Simulation summary

With r2SCAN+rVV10 on r2SCAN geometries, we obtain for (101̄0) cleavage with Sc replacing Al atoms at the fracture plane in AlN [#186] (wurtzite structure, 1.62 Sc per nm² or 1 per 4 primitive cells of the plane, neutral cell, cut between atomic planes 1.79 Å apart, with Al and N outermost on both sides) (remark: not checked against measurements) a change in rigid work of separation per Sc atom relative to the pure crystal of -0.91 eV, a rigid-block cohesive strength estimated at the separation of maximum traction in r2SCAN of 43.3 GPa and a relative change in cohesive strength vs. the pure crystal (estimated at the r2SCAN peak-stress separation) of -4.5 %.